According to RPBE ΔSCF on r²SCAN+rVV10 geometries, a surface Co atom (bonded to 7 Si, and to O of the adsorbate; 0.5 Å below the adsorbate-free surface's top heavy atom; one of 2 alike) beside intact adsorbed O3 on pristine CoSi2(111) terminated by a complete Si–Co–Si triple layer (θ = 0.91 nm⁻²) (remark: its lab check passed, but had no case like this; its calibration, in a metal, may not carry over; at best metastable, as a reacted form is lower) has a Co 2p3/2 core-level binding energy relative to E_F (calibrated against one experimental peak) of 778.37 eV.
At the RPBE ΔSCF on r²SCAN+rVV10 geometries level, a surface Co atom (bonded to H and 9 Co; level with the adsorbate-free surface's top heavy atom; one of 2 alike) beside reacted B2H6 (split into B2H5 (on Co) and H (on Co)) on bare Co(0001) (coverage 1.19 per nm²) (remark: its lab check passed, but had no case like this; its calibration, in a metal, may not carry over; other products may be lower; about the mean of a spin-split line) shows a Co 2p3/2 core-level binding energy relative to E_F (calibrated against one experimental peak) of 778.17 eV.